Computed values

Compound; Symmetry; Case; Method; Result
ScZrAg4Ga2; P-6m2, No. 187; on the lattice of ScZrPd4Ga2; r2SCAN+SOC; mean density of states in a window of roughly ±0.2 eV centred on EF 0.426 states/eV per atom
BaNi3; R-3m, No. 166; +2% uniaxial strain along [0001], other dimensions held; r2SCAN+rVV10; "mean density of states in a window of roughly ±0.2 eV centred on EF 0.822 states/eV per atom; average band velocity magnitude at EF 3.149 10⁵ m/s; energy difference ΔE with respect to the unstrained lattice 3.114 meV atom⁻¹; uniaxial stress (+ tensile, − compressive) 2.579 GPa"
ScTaAl4; F-43m, No. 216; -; r²SCAN; mean density of states in a window of roughly ±0.2 eV centred on EF 0.238 states/eV per atom
EuMg2Au; Cmcm, No. 63; -; PBEsol+U; "mean density of states in a window of roughly ±0.2 eV centred on EF 0.561 states/eV per atom; spin polarization near the Fermi level 0.48 %; largest single-site spin moment (m_max) 6.769 Bohr magnetons"
La2Rh; R-3m, No. 166; -2.4% biaxial strain in the (0001) plane; HSE06; "mean density of states in a window of roughly ±0.2 eV centred on EF 0.859 states/eV per atom; average band velocity magnitude at EF 3.900 10⁵ m/s; energy difference ΔE with respect to the unstrained lattice 7.380 meV atom⁻¹; average in-plane stress (tensile positive) -1.571 GPa"
MoP; P63/mmc, No. 194; -; MS1; "mean density of states in a window of roughly ±0.2 eV centred on EF 0.415 states/eV per atom; average band velocity magnitude at EF 6.063 10⁵ m/s; energy relative to the WC-type phase 54.05 meV atom⁻¹"
InGaNBi; Pm; -; HSE06; mean density of states in a window of roughly ±0.2 eV centred on EF 0.190 states/eV per atom
TiRhNiCu; Pmmm, No. 47; on the lattice of HfRhNiCu; PBEsol; "mean density of states in a window of roughly ±0.2 eV centred on EF 0.401 states/eV per atom; average band velocity magnitude at EF 2.306 10⁵ m/s; largest single-site spin moment (m_max) 0.000 Bohr magnetons"